{"compound": "Mg5ZnO6", "space_group": "C2/m", "system": "at 600 K", "method": "r2SCAN", "cubic forces at classical thermal displacements percent of harmonic": 18, "four phonon percent of heat carrying phonons scattering": 16}
{"compound": "TaCaF7", "space_group": "P21/m", "system": "T/K = 300", "method": "r2SCAN", "lattice thermal conductivity (a) [W/(m K)]": 1.2, "lattice thermal conductivity (b) [W/(m K)]": 1.1, "lattice thermal conductivity (c) [W/(m K)]": 1.3}